Within HSE, V11Co (Immm) (+1.2% uniaxial strain along [001]) is found to have a near-Fermi-level density of states (DOS, window half-width ≈ 0.4 eV) of 0.889 states/eV per atom, a strain energy E_s of 0.801 meV per atom and a uniaxial stress (+ tensile, − compressive) of 1.737 GPa.